We ran r2SCAN meta-GGA on orthorhombic perovskite sodium tantalate [No. 62] (metal: Na) and found that its reduction limit V_red (vs. Na) is 0.48 V, its gravimetric sodium storage capacity in the initial reduction step is 133 mAh/g, its oxidation potential vs. Na metal is 3.54 V and its Na capacity of the first oxidation step is 53 mAh/g.